We ran HSE06+D3(BJ) on C<sub>7</sub>H<sub>10</sub>O<sub>5</sub> [P2<sub>1</sub>] (P = 1 GPa) and found that its calculated band gap E<sub>g</sub> is 6.2 eV.
When Hf<sub>2</sub>Mn<sub>2</sub>N [Cmmm] is calculated with PBEsol+SOC, the DOS near E<sub>F</sub> (about ±0.2 eV) is 0.780 states/eV per atom, the largest on-site spin moment is 2.405 Bohr magnetons and the maximum magnitude of the site-projected orbital moment is 0.018 Bohr magnetons.
When Li<sub>2</sub>Ga<sub>2</sub>Se<sub>3</sub>S [Fmm2] is calculated with PET-MAD-S 1.6 (machine-learned potential), the volume per atom is 21 Å^3/atom.
We ran r²SCAN on La<sub>2</sub>Pd<sub>5</sub>PtSi [Cm] and found that its DOS near E<sub>F</sub> (about ±0.2 eV) is 0.369 states/eV per atom.
We ran r²SCAN on SrZrTeO6 [P312] (at 9 GPa) and found that its electron band mass is 0.57 m_e.
When Li<sub>2</sub>SnGeTe<sub>4</sub> [Cm] is calculated with SevenNet-0 (machine-learned potential), the lowest optical-branch frequency at the BZ center (negative for an imaginary mode) is 36.56 cm-1.
When Ba<sub>3</sub>BiO [Pm-3m] (biaxially strained by +2% in the (111) plane, cell otherwise fixed) is calculated with MN12-SX, the DOS near E<sub>F</sub> (about ±0.2 eV) is 0.554 states/eV per atom.
We ran PET-OMat-S (machine-learned potential) on Al4Ru5 [I4/mmm] and found that its Hill shear modulus is 60.32 GPa, its Young's modulus (Voigt–Reuss–Hill average) is 159.6 GPa, its elastic constant C<sub>11</sub> is 323.3 GPa, its elastic constant C<sub>12</sub> is 64.24 GPa, its elastic constant C<sub>13</sub> is 94.01 GPa and its elastic constant C<sub>33</sub> is 214.3 GPa.